Calculations on *CH$_{3}$CH(CH)NCHCNC(CH$_{2}$)CH$_{2}$ + *O → *CH$_{3}$CH(C)NCHCNC(CH$_{2}$)CH$_{2}$ + *OH on Ni(111) with r2SCAN+rVV10//rev-vdW-DF2 (remark: not checked against measurements; its magnetic state may differ from rev-vdW-DF2's) yield a surface reaction energy ΔE, each adsorbate in its own cell of 0.07 eV.

Calculations on the dissociation of Al(CH$_{3}$CH(CH$_{2}$)CH$_{3}$)3Cl* into Al(CH$_{3}$CH(CH$_{2}$)CH$_{3}$)3* and Cl* on Al/Rh-terminated RhAl(110) with optB88-vdW//rev-vdW-DF2 (remark: this method puts whole depositions too far uphill) yield a surface reaction energy ΔE, each adsorbate in its own cell of -0.25 eV.

With rev-vdW-DF2, we obtain for iodine transfer from adsorbed SiI$_{2}$ to the Si-terminated TiSi(210) surface (b < c < a setting) to form adsorbed SiI (remark: not checked against measurements; a bond is so stretched that an adsorbate may be little more than its pieces) a surface reaction energy ΔE, each adsorbate in its own cell of 0.13 eV.

With ωB97X-D3(BJ), we obtain for gaseous GaCl(OH2)⁻ (doublet, in loosely held pieces, anion of: aquachlorogallium) a Hirshfeld charge on Ga of -0.38 e, a Hirshfeld charge on Cl of -0.46 e, a Hirshfeld N$_{α}$ − N$_{β}$ for the Ga atom of 0.85 and a Hirshfeld N$_{α}$ − N$_{β}$ for the Cl atom of 0.06.

With RPBE//rev-vdW-DF2, we obtain for the reaction Ti(N(CH3)2)4* → Ti(CH3NCH2)(N(CH3)2)3* + H* on Al-terminated γ-TiAl(110) (remark: DFT didn't follow the whole path; the reactant is unbound in this method, so this means little) a transition-state energy relative to the adsorbed reactant of 1.49 eV.

With GGA-PBEsol, we obtain for HfRuSi (P-62m) (r²SCAN geometry) a mean Fermi velocity v$_{F}$ of 5.08 ×10⁵ m/s.

With r2SCAN+rVV10, we obtain for the etch step (*Si)3SiH + F(g) → (*Si)3Si• + HF(g) (F• taking H) on H-Si(111) surface with each top Si atom singly terminated (A$_{cell}$ = 1.15 nm²) a change in supercell dipole along the outward surface normal, from the pre-reaction surface to the post-reaction surface free of gaseous products of 0.00 e Å.

With r2SCAN+rVV10, we obtain for an F atom (bonded to Ta, and to Rh of the surface; one of 2 alike) of intact adsorbed TaF5 on bare Rh(111) slab (at a coverage of 1.01/nm²) a d_F-Ta of 1.99 Å, a F–Rh bond length to the surface of 2.20 Å and a height z (z = 0 at the top heavy atom of the adsorbate-free surface) of 2.2 Å.

Calculations on O interstitial in amorphous In-Ga-Zn-O (In:Ga:Zn = 2:1:3) (at a site where it rests at charge 0 as a peroxide ion, with O bonded to Zn at 1.95 Å, Zn at 1.97 Å, Zn at 2.43 Å, and O bonded to Zn at 1.95 Å, In at 2.22 Å) with HSE06 (relaxed in HSE06) (remark: a learned potential made the glass; not checked against measurements, and a related check on crystals missed; one site in one model) yield a (-2/0) transition level above the valence band of 1.54 eV.

Calculations on an In atom (bonded to 6 O; 3.25 Å from the defect) at an O vacancy (charge 0; the missing O was bonded to 1 In and 2 Ga; nearest metals Ga at 2.0 Å, In at 2.1 Å, Ga at 2.3 Å, In at 2.4 Å and In at 3.2 Å) in amorphous In-Ga oxide (In:Ga = 2:1) with LAK on r2SCAN geometries (remark: such values missed their lab check, which had only other elements; a learned potential made the glass) yield a ¹¹⁵In quadrupolar coupling constant C_Q of 185 MHz.

Calculations on an O atom (bonded to 4 Zn; 2.90 Å from the defect) at an O vacancy (charge +2; the missing O was bonded to 1 In and 3 Zn; nearest metals Zn at 2.4 Å, Zn at 2.4 Å, Zn at 2.4 Å, In at 2.6 Å and Zn at 3.1 Å) in amorphous In-Ga-Zn-O (In:Ga:Zn = 1:1:4) with HSE06 on r2SCAN geometries (remark: such values missed their lab check; a learned potential made the glass; includes a lasting rearrangement of the glass) yield a NQCC C_Q for ¹⁷O of 4.06 MHz.

Calculations on an O atom (bonded to 3 Al at 1.77 to 2.09 Å; 0.4 Å into the amorphous Al2O3 from the interface) in a stack of amorphous In$_{3}$GaZn$_{2}$O$_{8}$ with an amorphous Al$_{2}$O$_{3}$ overlayer with r2SCAN ΔSCF on HSE06 geometries (remark: atoms' shifts narrowly missed their lab check; one small model of the interface; includes this model's interface dipole) yield a core-level shift (CLS) of O 1s from its mean binding energy at interior sites of the amorphous In$_{3}$GaZn$_{2}$O$_{8}$ of 0.95 eV.

Calculations on the reaction Ir(CH2CHCH2)3(g) + 3/2 chd(g) → Ir(s) + 3/2 C6H6(g) + 3 CH3CHCH2(g) (chd: 1,3-cyclohexadiene) with ωB97M(2) with measured sublimation enthalpies (remark: the same calculation in ωB97M-V missed its lab check) yield an enthalpy change of the reaction at 298 K of -1.62 eV.

With a collision-limit estimate on CCSD(T)//PBE0-D3(BJ), we obtain for the gas-phase reaction CoCl2(NHMe2) → CoCl2 + HNMe2 (remark: not checked against measurements) a log10 of an upper bound on the high-pressure rate constant in s⁻¹ at 200 °C of 2.3, a log10 of an upper bound on the high-pressure rate constant in s⁻¹ at 300 °C of 4.9 and a log10 of an upper bound on the high-pressure rate constant in s⁻¹ at 400 °C of 6.8.

With r2SCAN + T-matrix and Boltzmann transport, we obtain for Al at an interstitial site in zinc-blende indium phosphide (F-43m) (q = +3, defect density 1×10²⁰ cm⁻³, without phonon-carrier scattering) (remark: this method missed its lab check on dopants that give free carriers; the defect's scattering is probably a little low) a mean phonon-defect scattering rate τ⁻¹ at a frequency of 0.5 THz of 0.014 ns⁻¹, a mean phonon-defect scattering rate τ⁻¹ at a frequency of 1 THz of 0.88 ns⁻¹, a mean phonon-defect scattering rate τ⁻¹ at a frequency of 1.5 THz of 35 ns⁻¹, a mean phonon-defect scattering rate τ⁻¹ at a frequency of 2 THz of 83 ns⁻¹ and a mean phonon-defect scattering rate τ⁻¹ at a frequency of 3 THz of 60 ns⁻¹.

Calculations on substitutional Ti on the Ga site in wurtzite gallium nitride (in the q = +1 charge state) with HSE (remark: from a small supercell, whose images affect the defect strongly) yield a Ti–N interatomic distance (4 closest N neighbours) of 1.92 Å and a harmonic titanium–nitrogen stretch constant for the 4 closest nitrogen atoms of 12.1 eV/Å².

Calculations on substitutional N on the O site in amorphous In-Zn-O (In:Zn = 1:5) (O site, originally CN = 4 with r(O–Zn) = 1.94, 1.96, 1.96, 2.03 Å) with DD-PBE0 (remark: a learned potential made the glass; not checked against measurements, and a related check on crystals missed; a single hole may be bound too weakly; one site in one model) yield a defect correlation energy U_eff of -0.06 eV.

Calculations on LaNiIn (P-62m) (r²SCAN geometry) with LAK + Boltzmann transport with a constant relaxation time (remark: the same calculation in r2SCAN missed its lab check on Hall coefficients for a constant mean free path; so anisotropic that a polycrystal's value can lie far from the mean) yield a weak-field ordinary Hall coefficient at 295 K with the magnetic field along the a axis of 2.94 ×10⁻¹⁰ m³/C, a weak-field ordinary Hall constant at 295 K for a c-axis field (positive if hole-like) of 7.68 ×10⁻¹⁰ m³/C and an ordinary R$_{H}$ at 295 K (low-field limit, directional average, negative if electron-like) of 4.52 ×10⁻¹⁰ m³/C.

With LAK on r2SCAN geometries, we obtain for an O atom (bonded to 2 Ga and 1 Zn; 3.12 Å from the defect) at an O vacancy (charge 0; the missing O was bonded to 1 In, 1 Ga and 1 Zn; nearest metals Ga at 1.4 Å, In at 1.8 Å, Zn at 2.4 Å, Zn at 3.2 Å and Zn at 3.3 Å) in amorphous In-Ga-Zn-O (In:Ga:Zn = 1:1:2) (remark: such values missed their lab check; a learned potential made the glass) a NQCC C_Q for ¹⁷O of 4.34 MHz.

With ωB97M-V//ωB97X-D3(BJ), we obtain for the gas-phase oxidative addition RhCl(PF3) + HCl → RhHCl2(PF3) (remark: this method missed its lab check on transition metals' reaction enthalpies) a 298 K reaction enthalpy of -106.1 kJ/mol, a reaction Gibbs energy Δ$_{r}$G at 100 °C and 1 bar of -51.9 kJ/mol, a reaction Gibbs energy Δ$_{r}$G at 200 °C and 1 bar of -37.2 kJ/mol, a reaction Gibbs energy Δ$_{r}$G at 300 °C and 1 bar of -22.6 kJ/mol and a reaction Gibbs energy Δ$_{r}$G at 400 °C and 1 bar of -8.1 kJ/mol.

With HSE06 on r2SCAN geometries, we obtain for an O atom (bonded to 4 Zn; 3.33 Å from the defect) at interstitial H (charge +1; as a hydroxyl; nearest metals Zn at 2.3 Å, Zn at 2.4 Å, Zn at 2.5 Å, Zn at 2.7 Å and Zn at 3.0 Å) in Ga-Zn-O in the amorphous phase (Ga:Zn at. ratio 1:5) (remark: such values missed their lab check; a learned potential made the glass) a NQCC C_Q for ¹⁷O of -1.28 MHz.

Calculations on gaseous Co(MeCp)(CO)2 (name: dicarbonyl(methylcyclopentadienyl)cobalt) with ωB97M-V//ωB97X-D3(BJ) yield a proportion of Co 3d character in the vertically ionised molecular orbital of 56 %, a proportion of C 2p character in the vertically ionised molecular orbital of 30 %, a proportion of O 2p character in the vertically ionised molecular orbital of 10 % and an RMS radius of the orbital vacated by vertical ionization of 1.6 Å.

Calculations on the substitution of H$_{2}$O in [AuCl(H$_{2}$O)$_{3}$]²⁺ by Cl⁻ to give [AuCl$_{2}$(H$_{2}$O)$_{2}$]⁺ in water with ωB97M-V/C-PCM//B3LYP-D4 with no outer waters (remark: the same calculation in ωB97M-V/SMD missed its lab check) yield a log10 of the stability constant at 25 °C of 29.4.

With ωB97M-V//ωB97X-D3(BJ), we obtain for the gas-phase dissociation MoCl2(NMe2) → MoCl(NMe2) + Cl (remark: not checked against measurements) a BDE at 0 K of 4.33 eV.